Compound & Symmetry & System & Method & Result \\
\hline
InFeF4 & C2/c & - & PBE+U & atomic volume 16 Å^3/atom \\
Ga₄TeSe₂S & P3m1 & (0001) in-plane biaxial strain of -1.5% & DFT-LDA & calculated smallest valence-to-conduction band gap at the same k-point 0.557 eV \\